Computed values

1. YFeF6 (100) (C2/m), thickness t = 5.2 Å: DFT (PBEsol) ionization potential 8.0 eV
2. MnCoO4 (C2/m), 2D sheet, thickness of 3 layers: r2SCAN meta-GGA ionization potential 8.2 eV
3. Cd4HgS4Te (Imm2), (100) surface, 8.5 Å film: r2SCAN meta-GGA ionization potential 5.5 eV
4. ScBr3, selenium on the bromine site (SeBr) in a sheet, 16.7% Se substitution: sX-LDA ionization potential 7.4 eV
5. Sr6S5Se (010) (C2/m), thickness t = 6.4 Å: r²SCAN+rVV10 ionization potential 3.8 eV
6. ScBN2 (11-20) (P3m1), thickness t = 9.1 Å: vdW-DF-cx ionization potential 2.4 eV
7. MgVI4, neutral missing iodine atom (Va_I) (next to 2 Mg and 1 V) in a sheet, 36-atom simulation cell: r2SCAN meta-GGA ionization potential 4.1 eV
8. ScSe2 (001) (C2/m), thickness t = 10.4 Å: DFT (PBEsol) ionization potential 5.2 eV
9. Bi2AsS2 (010) (C2/m), thickness t = 8.1 Å: DFT-LDA ionization potential 5.2 eV
10. MgZnO2 (I41/amd), (001) surface, 4.3 Å film: HSEsol ionization potential 5.6 eV
11. orthorhombic BeSiN2 (100) (Pna2_1), thickness t = 7.5 Å: WC ionization potential 5.6 eV
12. Pt3Se4Te2, vanadium on the platinum site (next to 3 Se and 3 Te) in a sheet, substituted fraction x = 1/9: TM (remark: doubtful) ionization potential 4.9 eV
13. ordered Hf0.6Zr0.4Se2, 2D sheet: WC ionization potential 5.6 eV
14. RuPSe (010) (P2_1/c), thickness t = 11.8 Å: HSE06 hybrid DFT ionization potential 5.0 eV
15. ordered InSe0.5S0.5, 2D sheet: HSE06 hybrid DFT ionization potential 6.7 eV
16. ordered Mg0.5Zn0.5S (010) (Pnma), thickness t = 7.3 Å: HISS (remark: doubtful: the cells may differ in a second way, such as a distortion that only some of them made, so their differences needn't come from the stated change) ionization potential 7.3 eV
17. K2TiBr4I2 (001) (C2/m), thickness t = 18.7 Å: TPSS ionization potential 6.1 eV
18. BeHgS2 (110) (I-42d), thickness t = 3.8 Å: r2SCAN meta-GGA ionization potential 6.7 eV
19. NpSeO5, 2D sheet: LDA+U ionization potential 7.6 eV
20. In2S3 (Cm), 2D sheet, thickness of 2 layers: mTASK (remark: doubtful) ionization potential 6.8 eV
21. InRhBr6 (C2), 2D sheet, 1-layer: vdW-DF-cx ionization potential 6.5 eV
22. SrZnSi (11-20) (P6_3/mmc), thickness t = 8.5 Å: r²SCAN+D3(BJ) ionization potential 3.6 eV
23. LaAuS2 (10-10) (R-3m), thickness t = 7.7 Å: N12-SX ionization potential 4.5 eV
24. Ba2AuP (11-20) (R3m), thickness t = 9.1 Å: r2SCAN meta-GGA ionization potential 2.8 eV